Calculated properties

| Compound | Space group | System | Theory | Shortest distance between the two Se atoms [Å] |
|---|---|---|---|---|
| Nb8As5P2Se | P1, #1 | large pair separation | GGA-PBE | 4.822 |